{"formula": "Cl2HgO2Pb2", "sg": "C2/m, #12", "xc": "optB86b-vdW", "enthalpy of formation [eV/atom]": -1.13}
{"formula": "AcCuSe2", "sg": "P21/c, #14", "xc": "r²SCAN", "enthalpy of formation [eV/atom]": -1.54}
{"formula": "CaF4Mg", "sg": "C2/c, #15", "xc": "r²SCAN", "enthalpy of formation [eV/atom]": -4.02}
{"formula": "AsSSrY", "sg": "R3m, #160", "xc": "r²SCAN", "enthalpy of formation [eV/atom]": -2.04}
{"formula": "RhSn4", "sg": "Ccce, #68", "xc": "r²SCAN", "enthalpy of formation [eV/atom]": -0.20}
{"formula": "S2TeTm2", "sg": "Immm, #71", "xc": "r2SCAN+rVV10", "enthalpy of formation [eV/atom]": -2.15}
{"formula": "AlLiO4Sn", "sg": "Imma, #74", "xc": "r²SCAN", "enthalpy of formation [eV/atom]": -2.40}
{"formula": "ZrVSe", "sg": "I4/mmm", "xc": "r2SCAN+rVV10", "enthalpy of formation [eV/atom]": -0.80}
{"formula": "Al5Ga3", "sg": "Im-3m, #229", "xc": "r2SCAN+rVV10", "enthalpy of formation [eV/atom]": 0.07}
{"formula": "O6PbSi2", "sg": "P-31m, #162", "xc": "r²SCAN", "enthalpy of formation [eV/atom]": -2.27}
{"formula": "half-Heusler GaLiSi", "xc": "r2SCAN+rVV10", "enthalpy of formation [eV/atom]": -0.23}
{"formula": "CsTh3Sb4", "sg": "R-3m", "xc": "GGA-PBE", "enthalpy of formation [eV/atom]": -0.79}